r²SCAN+rVV10 gives TDMAT adsorbed on the bare Pt(111) surface (coverage 0.94 per nm², intact) (remark: the program warned about an electronic state) a shortest bond from adsorbate Ti to surface Pt of 2.73 Å, a shortest bond from adsorbate N to surface Pt of 2.12 Å, a maximum change in Ti–N bond length upon adsorption of 0.140 Å, a maximum change in C–N bond length upon adsorption of 0.028 Å and a maximum change in C–H bond length upon adsorption of -0.013 Å.